Q: What does r2SCAN+rVV10 give for a single Pt adatom on Pt(111) with the in-plane lattice compressed by 3% in both directions (remark: the program warned about an electronic state)?
A: The nearest Pt neighbor distance in the transition-state geometry of the most favorable hop is 2.50 Å, the vertical distance above the clean surface's outermost atom at the saddle of the minimum-barrier hop is 1.95 Å, the Bader charge at the saddle point of the lowest-barrier hop is -0.01 e and the abs(μ_spin) on the adatom (Hirshfeld, easiest-hop saddle) is 0.00 μ_B.